{"formula": "monoclinic Ga2O3", "case": "lithium–aluminum defect pair (Li_{i}–Al_{Ga}), charge +1, on the Ga site with 6 O at 1.94 to 2.07 Å, atom: Li with 4 O at 1.76 to 2.26 Å and 4 Ga at 2.31 to 2.60 Å, part of the defect", "xc": "r²SCAN ΔSCF", "remark": "such values missed their lab check, which had only other elements", "Li 1s core-level binding energy shift relative to substitutional Li on the Ga site in charge state -2 [eV]": 2.23, "initial-state component of the Li 1s XPS chemical shift, referenced to lithium substituting for gallium in the -2 charge state [eV]": 2.69, "final-state relaxation contribution to the Li 1s BE shift (reference: Li on the Ga sublattice at charge -2) [eV]": -0.46}